First-principles data

[rev-vdW-DF2] AsIRu (P-6m2, No. 187): DOS near EF (about ±0.2 eV) = 1.155 states/eV per atom
[GGA-PBEsol] Co2ScSi2 (I4/mmm, No. 139): DOS near EF (about ±0.2 eV) = 0.489 states/eV per atom
[PBE+D3(BJ)] Ag (Im-3m): DOS near EF (about ±0.2 eV) = 0.278 states/eV per atom, Fermi velocity averaged over the Fermi surface = 13.81 10⁵ m/s
[GGA-PBE] CoFeGa2 (P4/mmm, No. 123): DOS near EF (about ±0.2 eV) = 0.726 states/eV per atom, Fermi velocity averaged over the Fermi surface = 2.733 10⁵ m/s, spin polarisation near the Fermi level = -52.33 %, maximum spin magnetic moment on a single atom = 0.493 μ_B